Calculated properties

crystal; space group; case; theory; remark; calculated minimum vertical band gap [eV]; experiment
Cs₂AgInCl₆ double perovskite; Fm3̄m, cubic; ε_biax = +1.5% in the (001) plane; PW91; -; 0.822; -
MgZn2Te3; P3m1; +1.6% biaxial strain in the (11-20) plane, other dimensions held; HSE06@PBE; -; 1.929; -
rhombohedral Al1 Cr1 N3 W1; R32, rhombohedral; -; DFT (LDA); doubtful: the gap is so narrow that the bands may be crossed or inverted; 0.261; -
monoclinic ordered Mg₀.₂₅Cd₀.₂₅Zn₀.₅O; Pm, monoclinic; applied [100]–[010] shear of +3%; DFT-PBEsol; -; 0.677; -
defect chalcopyrite CdIn₂Te₄; I4̄, tetragonal; -; PBE0; -; 2.152; smallest direct gap 1.25 eV (293 K, unpolarized, optical absorption)
S; P3121; +2.25% biaxial strain in the (0001) plane, other dimensions held; GW (G0W0 from PBEsol); -; 3.469; -
monoclinic Cd1 O3 Zn2; Cm, monoclinic; +3.6% biaxial (001) strain at constant perpendicular cell length; DFT-PBEsol; doubtful: the gap is so narrow that the bands may be crossed or inverted; 0.061; -
CuAu-ordered GaP₀.₅As₀.₅; P4̄m2, tetragonal; ε_biax = +0.8% in the (001) plane; HSE06@PBE; -; 1.467; GaP0.5As0.5 (alloy, F-43m): smallest direct gap 2.04 eV (polycrystal, 1e+17 carriers per cm³, 300 K, electroreflectance)